Computed values

Ge3Si5 (space group I-42m, no. 121), Al at the Ge position (Al_Ge) (site 1 of 2), 1 in 24; PET-MAD-S 1.6 (machine-learned potential); substitution energy 0.48 eV
Cd2Hg2SeTe3 (space group Amm2), neutral Se-on-Hg antisite, 32-atom cell; r2SCAN meta-GGA; mean outward shift of the defect site's first shell of neighbours 0.070 Å; largest shift of a host atom 0.369 Å
LaIr3Pt2 (space group P6/mmm), K substituting for La, 1 in 6; PET-OMAD-S (machine-learned potential); substitution energy 3.80 eV
Zr3N2 (space group R3m, no. 160); DFT (PBEsol); density of states within about 0.2 eV of the Fermi level 0.720 states/eV per atom
Li8PtO6 (space group R-3), N substituting for O, 4.17% N; DFT (PBEsol) (remark: doubtful: the cell isn't fully relaxed); net spin moment of the cell 1 μB; largest spin moment on one atom 0.484 μB
WMn2Si (space group Fm-3m, no. 225); DFT (PBEsol); mean Fermi velocity 2.220 10⁵ m/s; shear modulus (Hill average) 142.3 GPa; Young's modulus (Hill average) 368.1 GPa; elastic constant C11 486.9 GPa; elastic constant C12 202.6 GPa; elastic constant C44 142.3 GPa
Hf2Co6B (space group Fm-3m, no. 225), (111)-oriented surface, 4.3 Å film; PBEsol+SOC; density of states within about 0.2 eV of the Fermi level 1.225 states/eV per atom; largest spin moment on one atom 0.896 μB; largest orbital moment on one atom, in size 0.032 μB
HfWO4 (space group P4/nmm), (100) surface, 5.3 Å film; r2SCAN meta-GGA (remark: doubtful: the cells may differ in a second way, such as a distortion that only some of them made, so their differences needn't come from the stated change); density of states within about 0.2 eV of the Fermi level 0.530 states/eV per atom
Cd4SSe2Te (space group R3m, no. 160); HSE06 hybrid DFT; theoretical widest gap near the Fermi level 0.667 eV; theoretical gap between filled and empty levels 0.667 eV
In3Ga2Al2As7 (space group I-4m2, no. 119), neutral Al antisite on the Ga site (Al_Ga), 28-atom cell, from the pure elements; PET-OMAD-S (machine-learned potential); formation energy -0.25 eV
LaCuGa3 (space group Fmm2); DFT-LDA; density of states within about 0.4 eV of the Fermi level 0.300 states/eV per atom
Na4AgCl5 (space group C2/m, no. 12), Se at the Cl position (Se_Cl) (site 2 of 3), 1 in 15; SevenNet-0+D3(BJ) (machine-learned potential); substitution energy 3.23 eV
HfCo8 (space group I4/mmm, no. 139), Ir at the Co position (Ir_Co) (next to 10 Co and 2 Hf), 1 in 24; DFT (PBEsol); lattice constant a 7.602 Å; lattice constant c 3.595 Å; mean distance from the doped site to its 12 nearest neighbours 2.583 Å; change in volume per atom 1.538 %
Hf2Pd (space group Fd-3m, no. 227); optB86b-vdW; density of states within about 0.4 eV of the Fermi level 1.083 states/eV per atom
SrRuGe3 (space group I4mm, no. 107); HISS; density of states within about 0.2 eV of the Fermi level 0.448 states/eV per atom
Cs2VF6 (space group Fm-3m, no. 225), Cr at the vanadium position (Cr_V), 1 in 4; r2SCAN meta-GGA (remark: doubtful: the run may have ended in a false, metastable or unconverged electronic or spin state); largest spin moment on one atom 2.221 μB